## zirconium telluride (ZrTe$_{5}$) (space group Cmcm), $\mathrm{Bi_{Zr}}$, sublattice concentration 1/6
r2SCAN+D3(BJ) results
cell parameter a: 4.042 Å
length of lattice vector b: 14.96 Å
c lattice constant: 13.72 Å
⟨d⟩ from the doped site to its 8 NNs: 3.177 Å
volumetric strain based on volume per atom: 2.473 %

## HgSnS (space group P21/m), (010) surface, 11.9 Å film
DFT-r2SCAN results
E$_{vac}$ − E$_{CBM}$: 4.1 eV

## CrAl (space group P4/nmm)
HSEsol results
computed band-gap energy: 0.0 eV

## intermetallic Pd$_{3}$Pt$_{3}$AlIn (space group C2/m)
optB86b-vdW results
near-Fermi-level density of states (DOS, window half-width ≈ 0.4 eV): 0.747 states/eV per atom

## L12 Pt$_{3}$Cr (111) surface (space group Pm$\bar{3}$m), film thickness 4.5 Å
DFT-HSE06 results
computed band-gap energy: 0.0 eV

## PbBiO2F (space group P21/m)
SevenNet-l3i5 (machine-learned potential) results
polycrystalline shear modulus in the Voigt-Reuss-Hill approximation: 17.51 GPa
Young's modulus (Voigt–Reuss–Hill average): 46.83 GPa
VRH Poisson's ratio: 0.337
aggregate compressional wave velocity V$_{P}$: 2.954 km s⁻¹
shear sound speed (polycrystalline): 1.464 km s⁻¹
Θ$_{D}$ (elastic): 183.4 K

## In5GaP5As (space group Pmm2), neutral P vacancy (site 4 of 5), 24-atom cell
DFT-r2SCAN results
mean outward displacement of first-shell atoms from the defect site: -0.098 Å
maximum change in position of a host atom: 0.674 Å

## TiFeCuAl (space group F-43m), (110) surface, 16.6 Å film
DFT-PBEsol results
electron work function: 4.4 eV

## lithium thallium titanium chloride (LiTl$_{2}$TiCl$_{6}$) (space group R$\bar{3}$), (10$\bar{1}$0) facet, film thickness 6.0 Å
DFT-HSE06 results
maximum atom-resolved spin moment: 0.870 μB

## SnHf$_{2}$Se$_{5}$Te (space group Cm), $\mathrm{V_{Se}}^{0}$ (site 4 of 5), 27-atom supercell, elemental reference states
DFT (LDA) results
remark: doubtful: it includes the strain energy of another functional's geometry
E$_{form}$: 1.3 eV

## gallium aluminum antimonide (Ga$_{2}$Al$_{5}$Sb$_{7}$) (space group R3m)
r2SCAN+rVV10 results
remark: doubtful: it includes the strain energy of another functional's geometry
enthalpy of formation: -0.2 eV per atom

## La3Pd3Ge (space group Imm2), (010) surface, 10.8 Å film
r2SCAN+SOC results
electron work function: 3.2 eV